Computed values

Calculations on rhombohedral VNbTa2C3 (R3m) (at 10 GPa) with MACE-MPA-0 (machine-learned potential) yield a volume per atom of 11.4 Å^3/atom.

Calculations on Li2TaSbO6 (R-3) with DFT (PBEsol) yield a C13 of 109.7 GPa, a C33 of 287.8 GPa, a C44 of 123.5 GPa, a Hill-averaged Poisson ratio of 0.226, a longitudinal wave speed c_L in a polycrystal of 6.733 km s⁻¹ and a transverse elastic wave velocity in the polycrystal of 4.008 km s⁻¹.